Computed values

With r²SCAN+rVV10 with HSE06 band edges, we obtain for K2SiF6(111) on CaPtF6(01-12) a valence band offset of K2SiF6 with respect to CaPtF6 of -1.70 eV and a conduction band offset of K2SiF6 with respect to CaPtF6 of 3.86 eV.
Calculations on CaPdF6(01-12) on InF3(01-12) with r²SCAN+rVV10 with HSE06 band edges yield a valence band offset of CaPdF6 with respect to InF3 of 0.786 eV and a conduction band offset of CaPdF6 with respect to InF3 of -1.22 eV.
Calculations on KCl(100) on K2PtCl6(100) with r²SCAN+rVV10 with HSE06 band edges yield a valence band offset of KCl with respect to K2PtCl6 of -0.426 eV and a conduction band offset of KCl with respect to K2PtCl6 of 3.24 eV.
Calculations on hexagonal CdS(0001)A on Li2CeP2(0001) with r²SCAN+rVV10 with HSE06 band edges yield a valence band offset of CdS with respect to Li2CeP2 of -0.517 eV and a conduction band offset of CdS with respect to Li2CeP2 of 0.239 eV.
Calculations on Pca21 ZrO2(110) on P-31m SrSb2O6(10-11), fit 3 with r²SCAN+rVV10 with HSE06 band edges yield a valence band offset of ZrO2 with respect to SrSb2O6 of 0.618 eV and a conduction band offset of ZrO2 with respect to SrSb2O6 of 1.26 eV.
Calculations on BiTaO4(110) on cubic C(111) with r²SCAN+rVV10 with HSE06 band edges yield a valence band offset of BiTaO4 with respect to C of -1.19 eV and a conduction band offset of BiTaO4 with respect to C of -2.28 eV.
Calculations on GaS(0001) on hexagonal BN(0001) with r²SCAN+rVV10 with HSE06 band edges yield a valence band offset of GaS with respect to BN of 0.642 eV and a conduction band offset of GaS with respect to BN of -2.60 eV.
Calculations on Fm-3m SrF2(111) on Cmce LaOS(110) with r²SCAN+rVV10 with HSE06 band edges yield a valence band offset of SrF2 with respect to LaOS of -5.81 eV and a conduction band offset of SrF2 with respect to LaOS of 0.744 eV.